Computed values

crystal & space group & case & functional & remark & result & experimental value \\
\hline
Pd$_{4}$Ni$_{2}$Ge$_{3}$ & Amm2, orthorhombic & - & PBEsol & - & energy of formation -0.50 eV per atom & - \\
Ag$_{3}$SbSe$_{3}$ & R3c, rhombohedral & Ge replacing Sb (Ge$_\text{Sb}$), 1 in 4 & PBE & - & substitution energy 0.41 eV & - \\
ThGa & Pnma, orthorhombic & neutral vacant Th site (Vac$_\text{Th}$) (site 2 of 2), 32-atom cell, Ga-rich & r²SCAN+rVV10 & - & defect formation energy 2.38 eV & - \\
Ba2GeSe2Te2 & P21/m & Bi substituting for Te (site 2 of 2), 1 in 8 & MACE-MPA-0 (machine-learned potential) & - & substitution energy 1.42 eV & - \\
O3-type sodium cobalt oxide & - & (11-20) surface, 5.8 Å film & WC & doubtful: it includes the strain energy of another functional's geometry & surface energy 1.84 J/m² & - \\
β-silicon nitride & - & C replacing N (C$_\text{N}$) (site 1 of 2), 1 in 16 & PBEsol & - & calculated widest gap near the Fermi level 2.781 eV; calculated gap between filled and empty levels 0.497 eV & undoped Si3N4 (amorphous): band gap 5.0 eV (298 K) \\
LiZrNbCu & Pmm2 & (010) surface, 15.2 Å film & LDA & doubtful: it includes the strain energy of another functional's geometry & surface energy 1.71 J/m² & - \\
Li$_{4}$TaNb$_{3}$O$_{12}$ & R3, rhombohedral & - & optB88-vdW & doubtful: it includes the strain energy of another functional's geometry & energy of formation -3.00 eV per atom & - \\
rocksalt barium telluride & Fm-3m, cubic & (110) surface, 12.5 Å film & PBE & - & electron affinity 2.61 eV & BaTe (cubic, Fm-3m): electron affinity 1.43 eV (298 K) \\
SnPbSi$_{6}$ & R3m, rhombohedral & (11-20) surface, 4.1 Å film & PBE & - & surface energy 0.64 J/m² & - \\
Ga2AlPAs2 & P3m1 & (11-20) surface, 4.0 Å film & PBEsol & - & calculated band gap 1.71 eV & - \\
Ga$_{3}$Al$_{2}$As$_{3}$Sb$_{2}$ & I-4m2, tetragonal & - & PBE & - & volume 26.2 Å³ per atom & - \\
CsCrS2 & R-3m & (11-20) surface, 3.7 Å film & PBEsol & - & work function 2.92 eV & - \\
TiFeSb$_{4}$ & I422, tetragonal & (100) surface, 6.6 Å film & PBE & - & mean distance to the nearest neighbour 2.688 Å; distance between the film's outermost nuclei 5.495 Å; shortest distance between two atoms 2.612 Å & - \\
cadmium metastannate & R32, rhombohedral & - & PBE+D3(BJ) & doubtful: it includes the strain energy of another functional's geometry & energy of formation -1.34 eV per atom & - \\
GeSn$_{4}$SiN$_{8}$ & Pm, monoclinic & - & PBEsol & - & mean electron mass 0.17 electron masses & - \\